| Compound | Space group | Case | Functional | Remark | Result |
|---|---|---|---|---|---|
| ZnSnO$_{3}$ with an amorphous structure | - | reaction Sn-O + H2 → Sn-H + H-O of one molecule with one Sn-O bond, breaking one 1.96 Å bond picked to give a low-energy product, where the target Sn has 5 bonds to O and the outgoing O has 1 to Sn and 2 to Zn, the breaking one meeting the others at 110° and 112° | PBE0-D3(BJ) on r²SCAN+rVV10 geometries | a learned potential made the glass; reducing the cations instead may be far more favourable; the attacked bond doesn't fully break | calculated Γ-point band gap of the cell at the transition state 3.20 eV; calculated supercell band gap at Γ in the product state 3.31 eV |
| CaF$_{2}$ | Fm-3m, #225 | La$_{Ca}$ defect, N↑ − N↓ equivalent to 1 μB at q = 0 and 0 μB at q = -1, higher-lying local minimum at q = -1 | DFT-r2SCAN | one charge would lose its carrier to a band; such energies were too low in their lab check | vertical photoionisation energy for electron release from charge state -1 1.01 eV; vertical PL energy, valence band hole captured by the defect at q = -1 7.02 eV |
| a-SiO$_{2}$ (4.1 OH/nm²) | - | band of the antisymmetric C-H stretch of CH3 bonded to N (the higher in wavenumber of 2 such; one mode per cell) at the reacting site after the step (O)2Hf(NEtMe)2* + H2O → (O)2Hf(NEtMe)(OH)* + HNEtMe (earlier: Hf(NEtMe)4 binds at O-H and loses NEtMe as HNEtMe, then the grafted group loses NEtMe as HNEtMe to another O-H), cell covering 1.5 square nanometres | DFT-PBEsol | such values missed their lab check in r2SCAN+rVV10; one small patch, and a learned potential made the glass; the product may have lower forms | harmonic frequency ω 3010 cm^-1 |
| gaseous Mn(OH)(hfac) | - | name: (hexafluoroacetylacetonato)(hydroxo)manganese | PBE0-D3(BJ)//ωB97X-D3(BJ) | not checked against measurements | IE_v 9.43 eV; AIE 8.52 eV; vertical electron affinity EA_v 1.59 eV; EA_ad 2.08 eV; anion vertical detachment energy 2.55 eV |
| monoclinic Ga$_{2}$O$_{3}$ | - | nearest-neighbor Be$_{Ga}$–Al$_{Ga}$ pair, charge +1, spin 1, on the Ga site with 4 O at a mean 1.84 Å and the Ga site with 6 O at a mean 2.00 Å, about C1 symmetry, nucleus: Ga with 4 O at 1.81 to 1.93 Å, 3.37 Å from the atom with the most spin | r²SCAN on HSE06 geometries | - | integrated spin magnetization in the atom's Voronoi volume -0.007 electrons |
| chlorine incorporated in place of oxygen in an amorphous oxide of In, Ga and Zn in the atomic ratio 5:1:6 | - | on O site, pre-defect bond distances 1.87 Å to Ga and 2.02/2.10/2.14 Å to Zn, E$_{C}$ − E$_{F}$ = 0, w.r.t. ½Cl$_{2}$ and ½O$_{2}$ | DD-PBE0 | a learned potential made the glass; not checked against measurements; one site in one model; may include the glass's own relaxation; includes a lasting rearrangement of the glass | formation energy at charge +1 0.95 eV |
| O out-diffusion at the stepped Ir(211) surface | - | most weakly bound atom of a 15.1 atoms/nm² O adlayer (11 per cell), the rest remaining adsorbed, from its most stable site at a depth of 2.15–4.3 Å to its most stable subsurface site within 2.15 Å of the surface | RPBE + harmonic transition-state theory on rescaled rev-vdW-DF2 geometries and vibrations | not checked against measurements | log₁₀ k (T = 200 °C, k in s⁻¹) -3.3; log₁₀ k (T = 300 °C, k in s⁻¹) -0.4; log₁₀ k (T = 400 °C, k in s⁻¹) 1.7 |
| amorphous indium gallium zinc oxide with an atomic ratio of In:Ga:Zn = 1:3:6 | - | In atom (bonded to 5 O and 1 H; to 6 O without the defect; 1.95 Å from the defect) at an O vacancy holding two H (charge 0; as two H on metals; the missing O was bonded to 3 In and 1 Zn; nearest metals Zn at 2.3 Å, In at 2.3 Å, In at 2.4 Å, In at 2.5 Å and In at 3.0 Å) | LAK on r²SCAN geometries | such values missed their lab check, which had only other elements; a learned potential made the glass | C_Q(¹¹⁵In) 238 MHz |
| bare In$_{0.5}$Ga$_{0.5}$As (110) substrate | - | C atom (bonded to H and 2 O) of intact adsorbed HCOOH, adsorbed at a surface density of 0.69 × 10¹⁴ per cm² | r²SCAN ΔSCF on r²SCAN+rVV10 geometries | not checked against measurements; the alloy is an ordered stand-in; less sure, as electrons probably drifted into a level that the hole pulls down | C 1s core-level binding energy shift ΔE$_{B}$ referenced to C coordinated by H and 2 O in the free HCOOH molecule -2.43 eV; final-state component of the C 1s core-level shift (CLS) vs. C bonded to H and 2 O in gas-phase HCOOH -3.90 eV |
| GaAl$_{3}$P$_{4}$ | P-43m, #215 | Fe$_{i}$ defect, alloy with an ordered atomic arrangement | DFT-HSE06 | a lower state may be missing; less sure for a partly filled d or f shell; this method missed its lab check | double donor level (2+/+) above E$_{v}$ 0.64 eV; double donor level (2+/+) below E$_{c}$ 1.67 eV; donor level (+/0) above E$_{v}$ 1.92 eV; donor level (+/0) below E$_{c}$ 0.38 eV |
| first-order saddle point on the gas-phase ligand-exchange pathway from WBr₅ + SiH₂Cl₂ to WHBr₄ + SiHBrCl₂ | - | reaction path with spin multiplicity 2 | ωB97X-D3(BJ) | - | forming Si–Br bond length 2.39 Å; Mayer bond order of the forming Si-Br bond 0.80 |
| amorphous Si$_{40}$C$_{44}$H$_{60}$ (SiC:H, [H] = 42 at.%) | - | reaction Si-H + CH3OH → Si-OCH3 + H2 of one molecule with one Si-H bond, single representative site, d(Si–H) = 1.49 Å, attacked Si coordination: 1 H + 3 C, leaving H coordination: 1 Si | transition-state theory on r²SCAN+rVV10 | not checked against measurements; the glass is a bond-switching model; no tunnelling or back reaction | pre-exponential factor including the ZPE term at 900 °C (log10 of the value in s⁻¹) 13.0 |
| gaseous WH3Br2 | - | - | ωB97X-D3(BJ) | - | permanent electric dipole moment (μ) 0.26 D |
| C | Fd-3m | Sn on C's site next to interstitial C, charge -2, atom: Sn with 6 C at 1.91 to 2.46 Å, part of the defect | r²SCAN ΔSCF | such values missed their lab check, which had only other elements; one k-point can split like atoms by about 0.3 eV | Sn 3d core-level binding energy shift relative to substitutional Sn on the C site in charge state 0 -2.53 eV; initial-state Sn 3d binding-energy shift with respect to the Sn_C defect with charge 0 -2.48 eV; final-state contribution to the Sn 3d core-level shift relative to Sn on the C site in charge state 0 -0.05 eV |
| reaction of SiF(OH)$_{3}$ with H$_{2}$O to form Si(OH)$_{4}$ and HF in the gas phase | - | - | transition-state theory with Eckart tunneling on CCSD(T)//ωB97X-D3(BJ) | the same calculation in ωB97M-V missed its lab check on rates | log10 k at 100 °C (high-pressure limit, k in cm³ molecule⁻¹ s⁻¹) -29.7; log10 k at 200 °C (high-pressure limit, k in cm³ molecule⁻¹ s⁻¹) -26.5; log10 k at 300 °C (high-pressure limit, k in cm³ molecule⁻¹ s⁻¹) -24.4; log10 k at 400 °C (high-pressure limit, k in cm³ molecule⁻¹ s⁻¹) -22.9 |
| [TiCl$_{3}$(OH)(H$_{2}$O)$_{2}$]⁻ in aqueous solution | - | S = 1/2 state in an octahedral environment | B3LYP-D4/C-PCM with no outer waters | - | length of the shortest Ti–Cl bond 2.438 Å; maximum Ti–Cl bond length 2.482 Å; Ti–OH bond length 1.858 Å; shortest Ti–OH2 bond length 2.191 Å; longest Ti–OH2 bond length 2.255 Å |
| the reaction HI* → H* + I* on Ru(0001) precovered with 6.9 CH3 per nm² | - | 1.02 nm² cell | harmonic transition-state theory on optB88-vdW//rev-vdW-DF2 | the same calculation in rev-vdW-DF2 missed its lab check on clean surfaces' barriers; the saddle has no imaginary mode on a rigid slab; the saddle is mainly another motion than the bond's breaking | log10 of the forward rate coefficient in s⁻¹ at 200 °C 9.7; log10 of the forward rate coefficient in s⁻¹ at 300 °C 10.0; log10 of the forward rate coefficient in s⁻¹ at 400 °C 10.2; common logarithm of the rate constant of the back reaction in s⁻¹ per site, at 300 °C and unit coverages -7.0 |
| an O vacancy in amorphous In-Ga oxide (In:Ga = 1:2) | - | mean over samples | HISS | a learned potential made the glass; not checked against measurements | +2/0 transition level depth below the conduction band edge, from the global-minimum site of each charge state 0.10 eV |
| isolated Pd adatom on Os(0001) | - | - | r²SCAN+rVV10 | this method missed its lab check on metal adatoms | E$_{ads}$ (vs. isolated atom, negative = bound) -4.409 eV |
| OH⁻ attack on SiH(SiH$_{3}$)$_{2}$-H (a cluster representing silicon) with Si–H cleavage in water | - | associative pathway, 2 additional explicit waters, etchant concentration 1 mol/L | PBE0-D3(BJ)/SMD//B3LYP-D4 | this method missed its lab check; rough, as its top isn't a saddle | ΔG‡ at 25 °C (maximum rise in G from the reactants or any prior minimum) 50.0 kJ/mol; log10 of the per-bond transition state theory rate in s⁻¹ at 25 °C in 1 M etchant 4.0 |
| glassy In$_{2}$O$_{3}$ | - | O atom (bonded to 3 In; 2.80 Å from the defect) at an O vacancy holding two H (charge +2; as one H on metal and a hydroxyl; the missing O was bonded to 3 In; nearest metals In at 2.2 Å, In at 2.3 Å, In at 2.4 Å, In at 3.2 Å and In at 3.2 Å) | LAK on r²SCAN geometries | such values missed their lab check; a learned potential made the glass | ¹⁷O QCC (C_Q) 5.67 MHz |
| HfO$_{2}$ | Pca2$_{1}$, #29 | nearest-neighbor Sr$_{Hf}$–F$_{O}$ pair, charge-state-specific ground-state geometry | DFT-HSE06 | not checked against measurements | CTL (-1/-3) referenced to the valence band edge, cell volume changed hydrostatically by -1.5% 5.785 eV; CTL (-1/-3) referenced to the valence band edge, cell volume changed hydrostatically by +1.5% 5.724 eV; Fermi level above E$_{V}$ at which the stable charge state changes between -1 and -3, with -2% biaxial strain in the (001) plane 5.703 eV; Fermi level above E$_{V}$ at which the stable charge state changes between -1 and -3, with +2% biaxial strain in the (001) plane 5.749 eV; ε(-1/-3) − E$_{VBM}$ under [100] uniaxial stress at -1% strain 5.739 eV; ε(-1/-3) − E$_{VBM}$ under [100] uniaxial stress at +1% strain 5.764 eV |
| aqueous Ge-Si scission with F⁻ as the etching species (GeH$_{2}$(SiH$_{3}$)-SiH$_{3}$ cluster for SiGe) | - | no further explicit waters, etchant at 1 mol/L, direct path with no adduct | LC-ωPBE-D3(BJ)/SMD//B3LYP-D4 | this method missed its lab check; the change with temperature is unreliable; rough, as its top isn't a saddle; with so few waters the barrier may be far off; ωB97M-V's barriers for Ge and SiGe are far above those from measured etch rates | log10 of the per-bond transition state theory rate in s⁻¹ at 80 °C in 1 M etchant -5.4 |
| CH$_{3}$CHNCH$_{3}$ adsorbate on Al/Cu-terminated η2-CuAl(001) slab (axes b < c < a) | - | - | RPBE//rev-vdW-DF2 | the same calculation in rev-vdW-DF2 missed its lab check on binding energies | harmonic free energy of adsorption at 10 Pa and 200 °C 0.63 eV; harmonic free energy of adsorption at 10 Pa and 300 °C 0.91 eV; harmonic free energy of adsorption at 10 Pa and 400 °C 1.20 eV |